Computed values

## Nb2VMo3 in P4/mmm
DFT-r2SCAN results
reflectance (450 nm): 58 %
reflectance (550 nm): 59 %
reflectance (633 nm): 57 %
reflectance (650 nm): 58 %

## La3MgCo in C2/m
DFT-r2SCAN results
colour CIELAB (L*): 82
colour CIELAB (a*): 0.00
colour CIELAB (b*): 0.00
colour CIELAB (C*): 0.00